Simulation summary

formula  symmetry  system  functional  remark  result
bcc Ca  -  structure optimized with r2SCAN  HSE06 + Boltzmann transport with a constant relaxation time  the same calculation in r2SCAN missed its lab check on Hall coefficients for a constant mean free path; the lattice has imaginary phonons at 295 K in one or more functionals  ordinary Hall coefficient R0 in the weak-field limit at 295 K (negative for electron-like carriers) -1.34 ×10⁻¹⁰ m³/C
CsK2  P63/mmc  r2SCAN structure  HSE06 + Boltzmann transport with a constant relaxation time  the same calculation in r2SCAN missed its lab check on Hall coefficients for a constant mean free path  weak-field ordinary Hall coefficient at 295 K with the magnetic field along the a axis -10.3 ×10⁻¹⁰ m³/C; low-field ordinary Hall coefficient RH at 295 K for B ∥ c -5.12 ×10⁻¹⁰ m³/C; orientationally averaged weak-field ordinary Hall coefficient at 295 K -8.57 ×10⁻¹⁰ m³/C
GaPt3  I4/mcm, no. 140  structure optimized with r2SCAN  LAK + Boltzmann transport with a constant relaxation time  the same calculation in r2SCAN missed its lab check on Hall coefficients for a constant mean free path; the lattice has imaginary phonons at 295 K in one or more functionals; the mean Hall coefficient's sign depends on the scattering that is assumed  weak-field ordinary Hall coefficient at 295 K with the magnetic field along the a axis 0.371 ×10⁻¹⁰ m³/C; low-field ordinary Hall coefficient RH at 295 K for B ∥ c 1.42 ×10⁻¹⁰ m³/C; orientationally averaged weak-field ordinary Hall coefficient at 295 K 0.720 ×10⁻¹⁰ m³/C
ZrRuP  Pnma  r2SCAN structure, axes b < a < c  r2SCAN + Boltzmann transport with a constant mean free path  this method missed its lab check; the bands' parts of the mean Hall coefficient nearly cancel, so unequal scattering could change even its sign  weak-field ordinary Hall coefficient at 295 K with the magnetic field along the a axis -0.967 ×10⁻¹⁰ m³/C; ordinary RH at 295 K (H ∥ b, low-field limit, negative if electron-like) 0.614 ×10⁻¹⁰ m³/C; low-field ordinary Hall coefficient RH at 295 K for B ∥ c -0.124 ×10⁻¹⁰ m³/C; orientationally averaged weak-field ordinary Hall coefficient at 295 K -0.159 ×10⁻¹⁰ m³/C
SrCu2Ga  R-3m  -  RPBE + Boltzmann transport with electron-phonon scattering  the same calculation in r2SCAN missed its lab check on Hall coefficients for a constant mean free path; so anisotropic that a polycrystal's value can lie far from the mean; may not be converged; the functionals disagree on the Hall coefficient's sign  weak-field ordinary Hall coefficient at 295 K with the magnetic field along the a axis -0.223 ×10⁻¹⁰ m³/C; low-field ordinary Hall coefficient RH at 295 K for B ∥ c -0.267 ×10⁻¹⁰ m³/C; orientationally averaged weak-field ordinary Hall coefficient at 295 K -0.238 ×10⁻¹⁰ m³/C; μ_Hall (295 K, e-ph scattering only, from direction-averaged quantities) 1.5 cm2/V·s
RhSc3C4  C2/m, no. 12  crystal structure from r2SCAN, cell edges c, a, b in order of increasing length  r2SCAN + Boltzmann transport with a constant relaxation time  this method missed its lab check on Hall coefficients for a constant mean free path; so anisotropic that a polycrystal's value can lie far from the mean  orientationally averaged weak-field ordinary Hall coefficient at 295 K 12.6 ×10⁻¹⁰ m³/C
half-Heusler ZnNiSb  -  -  r2SCAN + Boltzmann transport with electron-phonon scattering  this method missed its lab check on Hall coefficients for a constant mean free path  ordinary Hall coefficient R0 in the weak-field limit at 295 K (negative for electron-like carriers) 1.42 ×10⁻¹⁰ m³/C; phonon-limited μH(295 K) 18 cm2/V·s
NiBa2Si3  P-62m, no. 189  structure optimized with r2SCAN  LAK + Boltzmann transport with a constant relaxation time  the same calculation in r2SCAN missed its lab check on Hall coefficients for a constant mean free path; the mean Hall coefficient's sign depends on the scattering that is assumed; so anisotropic that a polycrystal's value can lie far from the mean  weak-field ordinary Hall coefficient at 295 K with the magnetic field along the a axis 4.20 ×10⁻¹⁰ m³/C; low-field ordinary Hall coefficient RH at 295 K for B ∥ c 39.9 ×10⁻¹⁰ m³/C; orientationally averaged weak-field ordinary Hall coefficient at 295 K 16.1 ×10⁻¹⁰ m³/C